First-principles data

compound  symmetry  method  computed E_gap [eV]
SnH3BrClF  Pnma  HSE06+D3(BJ)  4.04